Calculated properties

r2SCAN+rVV10 predicts that the reaction InMe3 → InMe2* + Me* (dissociative adsorption) on bare GaN(10-10) (0.99 nm² cell) has a length of the newly formed In–N bond in the product of 2.15 Å and a length of the newly formed C–Ga bond in the product of 1.98 Å.